Computed values

crystal & space group & system & lab value & method & remark & result \\
\hline
Co1 Pt3 Si4 & Pm, #6 & - & - & r2SCAN meta-GGA & - & density of states within about 0.2 eV of the Fermi energy 0.247 states/eV per atom \\
C1 Hf1 N1 Ti1 & P4/mmm, #123 & - & - & DFT (PBE) & - & density of states within about 0.2 eV of the Fermi energy 0.313 states/eV per atom; Fermi-surface average of v$_{F}$ 6.383 10⁵ m/s \\
Re1 Se4 W1 & P$\bar{6}$m2, #187 & - & - & DFT (PBE) & - & density of states within about 0.2 eV of the Fermi energy 0.559 states/eV per atom; spin polarisation near the Fermi level 10.97 %; highest spin magnetic moment among all atomic sites 0.281 μB \\
Ge2 Mn1 Mo1 & P2$_{1}$, #4 & biaxially strained by +2% in the (001) plane & - & DFT (PBE) & - & density of states within about 0.2 eV of the Fermi energy 0.570 states/eV per atom; spin polarisation near the Fermi level 1.68 %; highest spin magnetic moment among all atomic sites 2.755 μB; E(ε) − E(0) 9.650 meV atom⁻¹; direction-averaged in-plane stress σ$_{ip}$ (positive for tension) 5.170 GPa \\
La1 Pd5 & P6/mmm, #191 & - & - & DFT (PBEsol) & - & density of states within about 0.2 eV of the Fermi energy 0.831 states/eV per atom \\
rock-salt SnP & Fm$\bar{3}$m, #225 & uniaxial strain ∥ [001]: +4.5%, transverse dimensions constant & - & DFT (PBEsol) & - & density of states within about 0.2 eV of the Fermi energy 0.338 states/eV per atom; Fermi-surface average of v$_{F}$ 13.05 10⁵ m/s; E(ε) − E(0) 19.57 meV atom⁻¹; tension-positive uniaxial stress 6.285 GPa \\
Cd1 La2 O6 Si1 & P4/mmm, #123 & - & - & DFT (PBE) & doubtful & density of states within about 0.2 eV of the Fermi energy 0.077 states/eV per atom \\
As1 Nb1 P1 Ta1 & Imm2, #44 & shear strain of +2.25% between the [001] and [010] directions & - & rev-vdW-DF2 & doubtful & density of states within about 0.2 eV of the Fermi energy 0.142 states/eV per atom \\
Au1 In3 P4 & Pmmm, #47 & - & - & PBE+D3(BJ) & - & density of states within about 0.2 eV of the Fermi energy 0.363 states/eV per atom \\
Al8 Ca1 La1 & Cmmm, #65 & - & - & DFT (PBEsol) & - & density of states within about 0.2 eV of the Fermi energy 0.483 states/eV per atom \\
CoFe & P21/m & - & Fe0.5Co0.5 (alloy): ordered moment 2.9 μB (for Fe, neutron diffraction) & r2SCAN meta-GGA & - & density of states within about 0.2 eV of the Fermi energy 0.560 states/eV per atom; spin polarisation near the Fermi level -52.71 %; highest spin magnetic moment among all atomic sites 2.824 μB \\
CsCl-type RuSi & Pm$\bar{3}$m, #221 & - & - & SCAN & - & density of states within about 0.2 eV of the Fermi energy 0.113 states/eV per atom \\
AgCuAl2 & R3m & - & - & DFT (PBEsol) & - & density of states within about 0.2 eV of the Fermi energy 0.285 states/eV per atom; Fermi-surface average of v$_{F}$ 9.140 10⁵ m/s \\
ZrNbC2 & P4/mmm & - & - & LDA+SOC & - & density of states within about 0.2 eV of the Fermi energy 0.322 states/eV per atom; Fermi-surface average of v$_{F}$ 6.544 10⁵ m/s \\
N3 Nb1 Ti1 V1 & Imm2, #44 & shear strain of +1.12% between the [100] and [001] directions & - & r2SCAN meta-GGA & - & density of states within about 0.2 eV of the Fermi energy 0.529 states/eV per atom; E(ε) − E(0) 0.807 meV atom⁻¹; stress in shear 2.462 GPa \\
Al1 C1 La3 & Pm$\bar{3}$m, #221 & shear strain of +2.4% between the [110] and [001] directions & - & r²SCAN+rVV10 & - & density of states within about 0.2 eV of the Fermi energy 0.613 states/eV per atom; E(ε) − E(0) 1.859 meV atom⁻¹; stress in shear 0.888 GPa \\